Simulation summary

With PET-MAD-S 1.6 (machine-learned potential), we obtain for a tetragonal Ba2La4As3N2(101) slab in I4/mmm, No. 139 (4.8-Å-thick slab) a surface energy of 0.63 J/m². With optB88-vdW, we obtain for a tetragonal CaScTaIr2(100) slab in I-4m2, No. 119 (6.5-Å-thick slab) (remark: doubtful: it includes the strain energy of another functional's geometry) a surface energy of 1.75 J/m². Calculations on a tetragonal Sc4PdAg3(110) slab in P4/mmm, No. 123 (11.8-Å-thick slab) with DFT-r2SCAN yield a surface energy of 1.25 J/m². Calculations on a tetragonal Ba2ScO4(100) slab in I4/mmm, No. 139 (10.3-Å-thick slab) with WC (remark: doubtful: it includes the strain energy of another functional's geometry) yield a surface energy of 0.87 J/m². Calculations on a tetragonal Ni6SiS2(100) slab in I4mm, No. 107 (6.9-Å-thick slab) with LDA (VWN) (remark: doubtful: it includes the strain energy of another functional's geometry) yield a surface energy of 1.48 J/m². Calculations on a tetragonal ordered Ta0.2Nb0.8(001) slab in I4/m, No. 87 (4.9-Å-thick slab) with PET-MAD-S 1.6 (machine-learned potential) yield a surface energy of 2.56 J/m². Calculations on the (0001) surface of Mg4Cu2Zn in R-3m (14.1 Å film) with DFT-PBEsol yield a surface energy of 0.91 J/m². Calculations on a trigonal Mg2Pd3Sn(10-10) slab in P-3m1, No. 164 (15.6-Å-thick slab) with BEEF-vdW (remark: doubtful: it includes the strain energy of another functional's geometry) yield a surface energy of 1.12 J/m². Calculations on a monoclinic LaCoC2(010) slab in Cc, No. 9 (10.8-Å-thick slab) with AM05 (remark: doubtful: it includes the strain energy of another functional's geometry) yield a surface energy of 1.46 J/m². With sX-LDA, we obtain for the (101) surface of Mg2PdSn2 in I41/amd (9.1 Å film) (remark: doubtful: it includes the strain energy of another functional's geometry) a surface energy of 0.67 J/m². Calculations on a hexagonal scandium monoselenide(11-20) slab in P6_3/mmc, No. 194 (7.5-Å-thick slab) with vdW-DF-cx yield a surface energy of 1.14 J/m². With DFT-PBEsol, we obtain for the (100) surface of ZrTiSi4 in Pmma (3.6 Å film) a surface energy of 1.82 J/m².